Task: estimate the GGA-PBE result for the (1 0 0) facet of R-niobium pentoxide (19.5 Å thick film).
Answer: mean NN distance 1.865 Å, extent of the slab's atomic coordinates along the surface normal 17.57 Å and shortest interatomic distance 1.783 Å

Task: estimate the GGA-PBE result for MgCd₅O₆ [P3m1].
Answer: formation energy per atom -1.2 eV atom⁻¹

Task: estimate the GGA-PBE result for the (1 0 0) facet of monoclinic GaAlO₃ (17.9 Å thick film).
Answer: E_vac − E_CBM 4.0 eV

Task: estimate the optB86b-vdW result for ordered In₀.₇₅Ga₀.₂₅Te [I422] (remark: doubtful: it includes the strain energy of another functional's geometry).
Answer: formation energy per atom -0.2 eV atom⁻¹

Q: What does GGA-PBE give for the (101̄0) facet of CdI2-type palladium ditelluride (7.1 Å thick film)?
A: The density of states within about 0.2 eV of the Fermi energy is 0.253 states/eV per atom.

Task: estimate the PBE+D3(BJ) result for selenium-site phosphorus (site 4 of 4) in TaSSe [P3m1] (substitution level 1/12).
Answer: ΔE_sub 1.4 eV

Task: estimate the GGA-PBE result for the (11-20) surface of NaNbO3 [R3c] (8.2 Å film) (remark: doubtful: it includes the strain energy of another functional's geometry).
Answer: surface energy σ 0.9 J m-2

Task: estimate the PET-MAD-S 1.6 (machine-learned potential) result for zinc-site cadmium in ZnSnPAs [Pmm2] (substitution level 1/8).
Answer: ΔE_sub 0.4 eV

Q: What does GGA-PBE give for the (1 0 0) facet of BaNiS₂ [P4/nmm] (6.5 Å thick film)?
A: The work function is 3.8 eV.

Q: What does PET-MAD-S 1.6 (machine-learned potential) give for CuGaSSe [P3m1]?
A: The elastic modulus C44 is 24.32 GPa, the Poisson's ratio from the Hill-averaged bulk and shear moduli is 0.334, the polycrystalline P-wave velocity is 4.596 km/s, the polycrystalline transverse sound velocity is 2.296 km/s and the θD from the mean sound velocity is 279.7 K.

Task: estimate the PET-OMat-S (machine-learned potential) result for Al₃InGa₂As₆ [P1].
Answer: formation energy per atom -0.4 eV atom⁻¹

Task: estimate the GGA-PBEsol result for the (112̄0) facet of ordered HgS₀.₂Se₀.₄Te₀.₄ [R3m] (6.6 Å thick film).
Answer: E_vac − E_CBM 4.4 eV

Task: estimate the WC result for TiZr₂SnS₈ [C2/m] (remark: doubtful: it includes the strain energy of another functional's geometry).
Answer: E_mix (ref. TiSn₃S₈ and TiZr₃S₈, both R3̄m) 33.70 meV atom⁻¹

Task: estimate the GGA-PBE result for the (110) surface of LiAgTe [F-43m] (6.9 Å film).
Answer: E_vac − E_CBM 3.5 eV

Task: estimate the AM05 result for a 2D sheet of CoNiBr₄ [C2/m] (2-layer).
Answer: work function 5.6 eV

Q: What does GGA-PBE give for the (001) surface of epsilon-Ti2N [P42/mnm] (7.5 Å film)?
A: The surface energy σ is 2.7 J m-2.

Q: What does GGA-PBEsol give for a neutral nitrogen vacancy (site 2 of 8) in ordered Sn₀.₅Ge₁.₅SiN₄ [Pm] (28-atom host supercell) (remark: doubtful)?
A: The net spin magnetisation per cell is 0.373 μB and the largest atomic spin magnetic moment is 0.029 μB.

Q: What does revPBE give for a neutral sulfur-on-tungsten antisite (next to 5 S and 1 Se) in a sheet of W₂MoS₅Se (27-atom supercell, referenced to the pure elements) (remark: doubtful: it includes the strain energy of another functional's geometry)?
A: The defect formation enthalpy ΔHf is 5.9 eV.

Measurements on GaN (P63mc) find an ionisation energy of 7.5 eV (p-type; sum of electron affinity and band gap).
Q: What does optB86b-vdW give for the (1 1 0) facet of zinc-blende gallium nitride [F4̄3m] (11.1 Å thick film)?
A: The VBM depth below vacuum is 6.0 eV.

Q: What does GGA-PBE give for a neutral Sn-on-Ge antisite in Mg2SnGeO6 [R3] (40-atom cell, from the pure elements)?
A: The defect formation enthalpy ΔHf is 0.4 eV.

Task: estimate the GGA-PBEsol result for the (101̄0) facet of TiMoN₂ [P3̄m1] (9.8 Å thick film).
Answer: work function 4.3 eV

Q: What does HSE03 give for CsRbSnI₆ [F4̄3m]?
A: The theoretical largest energy gap near the Fermi level is 2.126 eV and the theoretical HOMO-LUMO gap is 0.460 eV.

Task: estimate the GGA-PBEsol result for a neutral cadmium vacancy in CdZn₂S₃ [P3m1] (24-atom host supercell) (remark: doubtful: the moment doesn't fit the electron count, so bands are partly filled on this k-mesh).
Answer: net spin magnetisation per cell 0.778 μB and largest atomic spin magnetic moment 0.092 μB

Q: What does r²SCAN+D3(BJ) give for the (112̄0) facet of LiCuClBr [P3m1] (3.9 Å thick film)?
A: The E_vac − E_CBM is 2.3 eV.